Computed values

[DFT-HSE06] CdZnGe2P4 (space group I-4), carriers: electrons: least vertical distance from the electrons' band to the next, near its edge, in HSE06, up to 5 eV = 0.22 eV
[DFT-HSE06] chalcopyrite BeGeP2: least vertical distance from the electrons' band to the next, near its edge, in HSE06, up to 5 eV = 0.00 eV
[DFT-HSE06] Ga4SnSe7 (space group Pc): least vertical distance from the electrons' band to the next, near its edge, in HSE06, up to 5 eV = 0.08 eV
[DFT-HSE06] β′-molybdenum trioxide: least vertical distance from the electrons' band to the next, near its edge, in HSE06, up to 5 eV = 0.00 eV
[DFT-HSE06] BaAu2GeSe4 (space group I222): least vertical distance from the electrons' band to the next, near its edge, in HSE06, up to 5 eV = 1.47 eV
[DFT-HSE06] CdIn3AsTe4 (space group P1): least vertical distance from the electrons' band to the next, near its edge, in HSE06, up to 5 eV = 2.06 eV
[DFT-HSE06] TlTbCl4 (space group C2/c) (remark: without spin-orbit coupling): least vertical distance from the electrons' band to the next, near its edge, in HSE06, up to 5 eV = 0.00 eV
[DFT-HSE06] tolovkite (IrSbS): least vertical distance from the electrons' band to the next, near its edge, in HSE06, up to 5 eV = 0.04 eV, limited density-of-states mass of the electrons in HSE06 = 2.228 mₑ
[DFT-HSE06] AgInSnSe4 (space group I-4): least vertical distance from the electrons' band to the next, near its edge, in HSE06, up to 5 eV = 1.67 eV
[DFT-HSE06] Ga2SiS (space group I-42d): least vertical distance from the electrons' band to the next, near its edge, in HSE06, up to 5 eV = 0.00 eV
[DFT-HSE06] BiGaO3 (space group Pcca): least vertical distance from the electrons' band to the next, near its edge, in HSE06, up to 5 eV = 1.47 eV
[DFT-HSE06] YMoO3 (space group Pnma) (remark: without spin-orbit coupling): least vertical distance from the electrons' band to the next, near its edge, in HSE06, up to 5 eV = 0.31 eV
[DFT-HSE06] monoclinic gallium(III) selenide: least vertical distance from the electrons' band to the next, near its edge, in HSE06, up to 5 eV = 0.48 eV
[DFT-HSE06] Sn5W8O22 (space group P63/m): least vertical distance from the electrons' band to the next, near its edge, in HSE06, up to 5 eV = 0.00 eV
[DFT-HSE06] AgAl3As2Te2 (space group P-4m2): least vertical distance from the electrons' band to the next, near its edge, in HSE06, up to 5 eV = 0.09 eV
[DFT-HSE06] ZrAuIn (space group F-43m): least vertical distance from the electrons' band to the next, near its edge, in HSE06, up to 5 eV = 1.20 eV
[DFT-HSE06] stannite Cu2HgGeTe4 (space group I-42m): least vertical distance from the electrons' band to the next, near its edge, in HSE06, up to 5 eV = 1.53 eV
[DFT-HSE06] Al2GeSe (space group I-42d): least vertical distance from the electrons' band to the next, near its edge, in HSE06, up to 5 eV = 0.00 eV
[DFT-HSE06] AgInGeSe4 (space group I-4): least vertical distance from the electrons' band to the next, near its edge, in HSE06, up to 5 eV = 1.50 eV
[DFT-HSE06] Tl2CdGeTe4 (space group I-42m): least vertical distance from the electrons' band to the next, near its edge, in HSE06, up to 5 eV = 0.45 eV
[DFT-HSE06] ZnAu2SnS4 (space group I-42m): least vertical distance from the electrons' band to the next, near its edge, in HSE06, up to 5 eV = 2.69 eV
[DFT-HSE06] BeGeN2 (space group Pna21), carriers: electrons: least vertical distance from the electrons' band to the next, near its edge, in HSE06, up to 5 eV = 1.28 eV
[DFT-HSE06] In5SnSb3Te (space group P1): least vertical distance from the electrons' band to the next, near its edge, in HSE06, up to 5 eV = 2.54 eV
[DFT-HSE06] lithium scandium tungstate (LiScW2O8) (space group C2/c), carriers: electrons: least vertical distance from the electrons' band to the next, near its edge, in HSE06, up to 5 eV = 0.13 eV